Computed values

| compound | space group | system | functional | remark | result |
|---|---|---|---|---|---|
| tetragonal Fe2NiPt3 | P4/mmm | - | DFT-PBEsol | - | transverse speed of sound in a polycrystal 2.592 km/s; elastic Debye temperature 364.7 K |
| monoclinic ordered Sn0.5Ge0.5SSe | P2_1/m | - | rev-vdW-DF2 | - | hole mass (harmonic mean over directions) 0.551 m_e |
| tetragonal ordered Ga0.6Al0.4As | I-4m2 | - | hybrid DFT (HSE06) | - | volume 22.9 Å³/atom |
| trigonal PtS2Se2Ta | P3m1 | - | r²SCAN+rVV10 | - | lattice constant a 3.526 Å; lattice constant c 11.67 Å |
| hexagonal Se4Ti3 | P6_3/m | rhenium incorporated on the titanium sublattice (Re_Ti), 1 in 12 | rev-vdW-DF2 | - | density of states within about 0.4 eV of the Fermi level 0.631 states/eV per atom |
| orthorhombic Co2LaPt2Si | Cmmm | - | MACE-MPA-0 (machine-learned potential) | - | volume 16.3 Å³/atom |
| rhombohedral AlAu4MgZn2(10-10) surface | R-3m | 3.9 Å film | DFT-PBEsol | - | density of states within about 0.2 eV of the Fermi level 0.330 states/eV per atom |
| trigonal BiS18Sb3Si6 | P3 | - | hybrid DFT (HSE06) | - | density 2.865 g/cm³; mean distance to the nearest neighbour 2.172 Å; lattice constant a 8.463 Å; lattice constant c 12.34 Å; mean distance from Bi to its 3 nearest neighbours 2.576 Å; mean distance from Sb to its 3 nearest neighbours 2.466 Å |
| monoclinic CdMg2MnS2Te2 | Cm | - | DFT-PBEsol | - | net moment 0.62 μB/atom |
| trigonal PtS6Zr2 | P-3m1 | neutral platinum vacancy (V_Pt), 36-atom cell, from the pure elements | HSE06+D3(BJ) | doubtful: it includes the strain energy of another functional's geometry | defect formation energy 4.31 eV |
| monoclinic AsRuSb(010) surface | P2_1/c | 6.4 Å film | HSEsol | - | electron affinity 4.71 eV |
| tetragonal Al2CuFePt2Ti2 | P-4m2 | neutral copper on the iron site (Cu_Fe), 32-atom cell, from the pure elements | PET-OMat-S (machine-learned potential) | - | defect formation energy -0.05 eV |
| tetragonal Ge5La8Pt | I-4 | neutral lanthanum vacancy (V_La) (9-fold site), 28-atom cell | MS0 | - | theoretical gap between filled and empty levels 0.000 eV |
| L21 Co2FeGe | - | antimony incorporated on the germanium sublattice (Sb_Ge), 1 in 8 | r²SCAN+rVV10 | - | density of states within about 0.4 eV of the Fermi level 0.330 states/eV per atom; net spin moment of the cell 48.98 μB; largest spin moment on one atom 3.174 μB |
| rhombohedral F6GeHg | R-3 | oxygen incorporated on the fluorine sublattice (O_F), 1 in 24 | PBEsol+D3 | - | theoretical gap between filled and empty levels 0.457 eV |
| Au4In | I4/m | (100) surface, 13.2 Å film | r²SCAN+D3(BJ) | - | density of states within about 0.2 eV of the Fermi level 0.261 states/eV per atom |